Calculated properties

PET-MAD-S 1.6 (machine-learned potential) gives MgIn2As2 [R-3m] a C44 of 20.24 GPa.

PBE0@PBE gives ordered Hf0.25Zr0.75O2 [Amm2] (+5.4% [001]/[010] shear strain) a calculated direct gap Eg,dir of 7.013 eV.

LDA gives ordered W0.5Mo0.5Te2 [P-6m2] (+3% (0001) biaxial strain, out-of-plane dimension fixed) an average electron effective mass of 0.74 mₑ.

PET-MAD-S 1.6 (machine-learned potential) gives Ti4CN3 [Cmmm] an average volume per atom of 10 A^3/atom.

MACE-MPA-0 (machine-learned potential) predicts that FeCo3 [P4/mmm] (biaxially strained by -1% in the (001) plane) (remark: doubtful: it relaxed to a cell whose proportions differ from the given one's by over 8%) has an average volume per atom of 11 A^3/atom.

GGA-PBEsol predicts that ordered HgSe0.4Te0.6 [R3m] (biaxially strained by +1% in the (001) plane) has a strain energy Es of 1.515 meV/atom and a mean in-plane stress σ∥ (positive = tensile) of 0.730 GPa.

MACE-MPA-0 (machine-learned potential) gives Bi2FeAlO6 [R3] a lowest Γ-point phonon frequency excluding acoustic modes (imaginary reported as negative) of 76.99 1/cm.

SevenNet-0 (machine-learned potential) gives ZrZn3 [Pm-3m] a bulk modulus B of 104 GPa.